Mg5Be3S6Se2 in P3m1 | AK13 (remark: doubtful) | electron effective mass m* 0.65 m₀